Computed values

Q: What does WC give for the (100) surface of tetragonal BaAu2GaAl in I-4m2, #119 (t_film = 6.7 Å) (remark: doubtful: it includes the strain energy of another functional's geometry)?
A: The γ_surf is 0.9 J m⁻².

Task: estimate the r2SCAN result for the (11-20) surface of trigonal Li3AcBi2 in P-3m1, #164 (t_film = 7.1 Å).
Answer: γ_surf 0.7 J m⁻²

Task: estimate the r2SCAN result for the (001) surface of monoclinic Zr5Ni2 in C2/c, #15 (t_film = 9.3 Å).
Answer: γ_surf 1.7 J m⁻²

Task: estimate the r2SCAN result for the (010) surface of monoclinic CaMg5Se6 in C2/m, #12 (t_film = 17.6 Å).
Answer: γ_surf 0.9 J m⁻²

Q: What does PET-OMat-S (machine-learned potential) give for the (100) surface of tetragonal BeTl2SiTe4 in I-42m, #121 (t_film = 12.5 Å)?
A: The γ_surf is 0.1 J m⁻².

Task: estimate the PBEsol result for the (11-20) surface of hexagonal BaPdAs in P-6m2, #187 (t_film = 4.3 Å).
Answer: γ_surf 0.9 J m⁻²

Q: What does r2SCAN give for the (010) surface of monoclinic LaPbO2Cl in P21/m, #11 (t_film = 8.2 Å)?
A: The γ_surf is 0.6 J m⁻².

Q: What does r2SCAN+SOC give for the (100) surface of tetragonal BaGa4 in I4/mmm, #139 (t_film = 13.6 Å)?
A: The γ_surf is 0.8 J m⁻².